{"compound": "In3PtPd2Ti3", "space_group": "P-62m, #189", "method": "HSE06", "volume [Å³/atom]": 18}
{"compound": "InGa3AsSb3", "space_group": "P3m1", "system": "on the lattice of InGa3PSb3", "method": "r2SCAN-L", "density of states within about 0.2 eV of the Fermi level [states/eV per atom]": 0.053}